DFT results

HSE06 hybrid DFT gives MgFeVMo3O14 (P21) a computed least direct gap of 3.75 eV.
r2SCAN meta-GGA gives monoclinic Rb<sub>6</sub>Pd<sub>2</sub>O<sub>5</sub> (Cm, #8) a computed least direct gap of 0.75 eV.
HSE06 hybrid DFT gives monoclinic Cs<sub>2</sub>CaZn<sub>2</sub>O<sub>4</sub> (C2/m, #12) a computed least direct gap of 3.79 eV and a computed band gap with spin-orbit coupling of 3.78 eV.
HSE06 hybrid DFT gives triclinic C<sub>15</sub>H<sub>13</sub>BrN<sub>2</sub> (P-1, #2) a computed least direct gap of 3.94 eV and a computed band gap with spin-orbit coupling of 3.94 eV.
HSE06 hybrid DFT gives Fr2PaOCl5 (I4mm) a computed least direct gap of 5.25 eV, a computed band gap with spin-orbit coupling of 4.95 eV and a computed least direct gap with spin-orbit coupling of 4.97 eV.
r2SCAN+rVV10 gives monoclinic C<sub>5</sub>H<sub>8</sub>N<sub>4</sub>OS (P2<sub>1</sub>/c, #14) a computed least direct gap of 3.64 eV.
HSE06 hybrid DFT predicts that rhombohedral Li<sub>2</sub>ReO<sub>3</sub> (R-3c, #167) has a computed least direct gap of 2.78 eV.
HSE06 hybrid DFT gives Ba3U2O4N3 (Immm) a computed least direct gap of 2.32 eV.
r2SCAN+rVV10 gives C7H5FO3 (P21/c) a computed least direct gap of 2.97 eV.
HSE06 hybrid DFT predicts that tetragonal HfSe (I4<sub>1</sub>md, #109) has a computed least direct gap of 0.25 eV and a computed band gap with spin-orbit coupling of 0.00 eV.
HSE06 hybrid DFT gives kalsilite (KAlSiO<sub>4</sub>) (P6<sub>3</sub>, #173) a computed least direct gap of 6.43 eV and a computed band gap with spin-orbit coupling of 6.34 eV.
HSE06 hybrid DFT predicts that monoclinic Lu(OH)<sub>2</sub>Br (P2<sub>1</sub>/m, #11) has a computed least direct gap of 5.37 eV, a computed band gap with spin-orbit coupling of 5.20 eV and a computed least direct gap with spin-orbit coupling of 5.20 eV.
HSE06 hybrid DFT gives monoclinic BaSnS<sub>3</sub> (C2/c, #15) a computed least direct gap of 2.04 eV, a computed band gap with spin-orbit coupling of 1.72 eV and a computed least direct gap with spin-orbit coupling of 2.05 eV.
HSE06 hybrid DFT gives CsFe2PdBr8 (P1) a computed least direct gap of 1.46 eV.
HSE06 hybrid DFT gives tetragonal SrCa<sub>2</sub>F<sub>6</sub> (I4/mmm, #139) a computed least direct gap of 9.32 eV and a computed band gap with spin-orbit coupling of 9.16 eV.
HSE06 hybrid DFT predicts that triclinic C<sub>8</sub>H<sub>6</sub>Br<sub>4</sub> (P-1, #2) has a computed least direct gap of 4.30 eV and a computed band gap with spin-orbit coupling of 4.20 eV.
HSE06 hybrid DFT predicts that monoclinic Rb<sub>2</sub>UO<sub>2</sub>S<sub>2</sub> (C2/m, #12) has a computed least direct gap of 2.76 eV, a computed band gap with spin-orbit coupling of 2.40 eV and a computed least direct gap with spin-orbit coupling of 2.42 eV.
HSE06 hybrid DFT predicts that Sr2YCu2FeO7 (Ima2) has a computed least direct gap of 3.16 eV.
HSE06 hybrid DFT gives monoclinic C<sub>2</sub>H<sub>8</sub>N<sub>10</sub> (P2<sub>1</sub>/c, #14) a computed least direct gap of 5.75 eV and a computed band gap with spin-orbit coupling of 5.52 eV.
r2SCAN+rVV10 gives triclinic C<sub>10</sub>H<sub>10</sub>Cl<sub>2</sub>N<sub>2</sub>O (P-1, #2) a computed least direct gap of 3.85 eV.
HSE06 hybrid DFT predicts that Ca3InSb3 (Pnma) has a computed least direct gap of 0.61 eV, a computed band gap with spin-orbit coupling of 0.42 eV and a computed least direct gap with spin-orbit coupling of 0.42 eV.
HSE06 hybrid DFT predicts that trigonal Pb<sub>2</sub>Bi<sub>2</sub>Se<sub>2</sub>S<sub>3</sub> (P-3m1, #164) has a computed least direct gap of 0.89 eV, a computed band gap with spin-orbit coupling of 0.29 eV and a computed least direct gap with spin-orbit coupling of 0.29 eV.
HSE06 hybrid DFT gives trigonal Li<sub>2</sub>BaMg(PO<sub>4</sub>)<sub>2</sub> (P-3, #147) a computed least direct gap of 7.94 eV and a computed band gap with spin-orbit coupling of 7.86 eV.
r2SCAN+U gives monoclinic Er<sub>5</sub>Mo<sub>2</sub>O<sub>12</sub> (C2, #5) (remark: 4f levels left out) a computed least direct gap of 1.35 eV.
r2SCAN+rVV10 gives triclinic C<sub>15</sub>H<sub>8</sub>ClFO<sub>2</sub> (P-1, #2) a computed least direct gap of 3.07 eV.
HSE06 hybrid DFT predicts that monoclinic YbIrF<sub>7</sub> (P2<sub>1</sub>, #4) has a computed least direct gap of 2.17 eV.
HSE06 hybrid DFT predicts that rhombohedral Tl<sub>2</sub>InNpI<sub>6</sub> (R3, #146) has a computed least direct gap of 2.95 eV.
r2SCAN+rVV10 predicts that monoclinic C<sub>12</sub>H<sub>8</sub>Eu<sub>2</sub>N<sub>4</sub>O<sub>14</sub> (C2/c, #15) has a computed least direct gap of 0.52 eV.
HSE06 hybrid DFT predicts that monoclinic Cu<sub>2</sub>CdSiSe<sub>2</sub>S<sub>2</sub> (C2, #5) has a computed least direct gap of 1.87 eV and a computed band gap with spin-orbit coupling of 1.86 eV.
HSE06 hybrid DFT predicts that C4H6O4Zn (P21/c) has a computed least direct gap of 6.97 eV and a computed band gap with spin-orbit coupling of 6.92 eV.
HSE06 hybrid DFT predicts that ZrNa2GeS5 (Cmc2_1, #36) has a computed least direct gap of 1.94 eV and a computed band gap with spin-orbit coupling of 1.94 eV.
HSE06 hybrid DFT predicts that monoclinic C<sub>6</sub>H<sub>8</sub>Cl<sub>2</sub>N<sub>4</sub>O<sub>8</sub> (P2<sub>1</sub>/c, #14) has a computed least direct gap of 5.22 eV and a computed band gap with spin-orbit coupling of 5.08 eV.